Computed values

compound & space group & method & remark & net magnetization [μ_B/atom] \\
\hline
orthorhombic NiGe & Pnma & GGA-PBEsol & - & 0.00 \\
monoclinic Mg2Cd2TeSe3 & C2, monoclinic & r²SCAN & - & 0.00 \\
monoclinic HgV4O10 & C2/m, monoclinic & r²SCAN & the magnetic order is undecided & 0.07 \\
Ca7Mn(O2)8 & P1 & r2SCAN0 & - & 0.00 \\
tetragonal CaIrP & I41md, tetragonal & r²SCAN & - & 0.00 \\
orthorhombic SrGa2B2O7 & Cmcm, orthorhombic & r²SCAN & - & 0.00 \\
GeAsTe2 & P4/mmm & r2SCAN+rVV10 & - & 0.00 \\
In17Al6SbO36 & P1 & r²SCAN & - & 0.00 \\